{"compound": "C14 Laves phase TiCr2", "system": "(10-10)-oriented surface, 4.2 Å film", "method": "r2SCAN+rVV10", "density of states within about 0.2 eV of the Fermi level [states/eV per atom]": 1.337}
{"compound": "Mn", "space_group": "R-3m", "system": "(0001)-oriented surface, 9.9 Å film", "method": "hybrid DFT (HSE06)", "density of states within about 0.2 eV of the Fermi level [states/eV per atom]": 0.843}
{"compound": "HfAgGe2", "space_group": "P4/nmm", "system": "(100)-oriented surface, 7.7 Å film", "method": "TASK", "density of states within about 0.2 eV of the Fermi level [states/eV per atom]": 0.434}
{"compound": "La2CoCuO6", "space_group": "R-3", "system": "(11-20)-oriented surface, 10.9 Å film", "method": "BEEF-vdW", "density of states within about 0.2 eV of the Fermi level [states/eV per atom]": 0.554, "spin polarisation near the Fermi level [%]": -61.03, "largest spin moment on one atom [μB]": 1.897}